First-principles data

formula, case, method, remark, result
fcc Rh(111) capped with a thin melt-quenched TiN layer, "layer areal density 44 atoms/nm², average of 2 samples, 100 Å² in-plane cell", r²SCAN, a learned potential made the layer, mean Rh-N bond length between added atoms and the substrate 2.10 Å; mean Rh-Ti bond length between added atoms and the substrate 2.81 Å
fcc Rh(110) with a single N adatom per supercell, in-plane cell area 123 Å², r²SCAN, -, mean Rh-N bond length between added atoms and the substrate 1.79 Å